The (111) surface plane of L12 MnNi3 in No. 221 (8.2 Å film) was studied in DFT (LDA), where its total magnetic moment per atom equals 1.3 μB per atom.

A neutral N vacancy in In2NS in R-3m (28-atom cell) was studied in DFT-PBE, where its density of states N(E) averaged over approximately E_F ± 0.4 eV equals 0.226 states/eV per atom.